Computed values

Q: What does r2SCAN meta-GGA give for (101) cleavage of TaAl₃ (I4/mmm) (D022 structure, cut between atomic planes 0.87 Å apart, with Al outermost on both sides) (remark: r2SCAN probably overstates the clean faces' magnetism)?
A: The traction at a rigid opening displacement of 0.15 Å is 13.6 GPa, the traction at a rigid opening displacement of 0.3 Å is 22.1 GPa, the traction at a rigid opening displacement of 0.45 Å is 26.7 GPa, the traction at a rigid opening displacement of 0.6 Å is 28.4 GPa, the traction at a rigid opening displacement of 0.64 Å is 28.5 GPa and the traction at a rigid opening displacement of 0.8 Å is 27.7 GPa.